DFT results

Crystal  System  Functional  Remark  Result
the reaction MoBr* → Mo* + Br* on Mo(321)  -  r2SCAN+rVV10//rev-vdW-DF2  this method puts whole depositions too far uphill  ΔE_r (each adsorbed species calculated separately) 0.02 eV
α-cristobalite SiO2(101) with 4.9 single silanols per nm²  etch step (*O)3Sn(OH) + HF(g) → (*O)3SnF + H2O(g) (HF replacing OH; Sn in place of the reacting Si atom), 1.63 nm² cell  HSE06-D3(BJ)//r2SCAN+rVV10  not checked against measurements  E_rxn (non-interacting products minus non-interacting reactants) -0.09 eV; E(adsorbed products) − E(separated reactants) -0.79 eV; desorption energy E_des of the volatile product 0.70 eV
reaction RuO(PhEt)* → Ru(PhEt)* + O* on Ru(10-11)  PhEt: ethylbenzene  rev-vdW-DF2  this method puts whole depositions too far uphill  ΔE_r (each adsorbed species calculated separately) -0.18 eV